First-principles data

| Crystal | Case | Method | Remark | Result |
|---|---|---|---|---|
| bare TiN(100) | one impact of a neutral 25 eV F atom, incident along the normal, on a line that passes 1.08 Å from N at the top and 1.12 Å from Ti 0.2 Å below the top, slab at 0 K | r2SCAN molecular dynamics | not checked against measurements; one trajectory, not a mean | relaxed depth d of the F that remains, measured down from the host's highest atom -2.0 angstrom; number of the slab's original bonds that stay broken between surviving atoms after relaxing 0.00 |
| amorphous SiO₂ surface with a free OH density of 1.4 nm⁻² | one impact of a neutral 5 eV F atom, normal incidence, impact line 0.34 Å from an O atom 0.6 Å below the top and 1.46 Å from a Si atom 1.2 Å below the top, slab at 0 K | r2SCAN molecular dynamics | not checked against measurements; one trajectory, not a mean; a learned potential made the glass | relaxed depth d of the F that remains, measured down from the host's highest atom -0.3 angstrom; number of the slab's original bonds that stay broken between surviving atoms after relaxing 0.00; number of new bonds in the slab between the atoms that remain, after relaxing 0.00 |